{"compound": "As dangling bond (backed by one As, one Ga and one In) with added O near the interface of Al2O3 on As-terminated In0.5Ga0.5As(001)", "system": "in the In0.5Ga0.5As, 0.9 Å away from interface 1 with Al2O3, top (001) face, arsenic termination", "method": "HSE06", "remark": "one site in one model; the passivant also bonds to other atoms; this method missed its lab check", "isotropic As-75 hyperfine coupling of the atom with the most spin (charge state 0) [MHz]": 193.1}